Within rev-vdW-DF2, Pt(CH3)3 adsorbed on Si-terminated PtSi(011) (axes b < a < c) (remark: some starts fell apart, so it may be short-lived) is found to have a closest Pt(ads)–Si(surf) contact of 2.38 Å, a shortest Pt_ads–Pt_surf distance of 2.90 Å and a longest Pt-C bond length in the adsorbate of 2.18 Å.

Within r2SCAN+rVV10, Pt(MeCp)Me3 adsorbed on bare NiSi(010), in the setting Pnma, whose b is the shortest axis (non-dissociative adsorption, θ = 0.89 nm⁻²) (remark: partly dissociated, with a bond stretched by over 18%; the thin slab distorts; the surface is metastable, as it has a lower form; at best metastable, as a reacted form is lower in r2SCAN+rVV10) is found to have a shortest bond length between an Pt atom of the adsorbate and an Si atom of the surface of 2.47 Å, a shortest bond length between an C atom of the adsorbate and an Si atom of the surface of 1.97 Å, a largest Pt-C bond length change, adsorbed minus free molecule of 1.939 Å, a largest change in d(C–C) from the free to the adsorbed molecule of 0.076 Å and a largest C-H bond length change, adsorbed minus free molecule of 0.029 Å.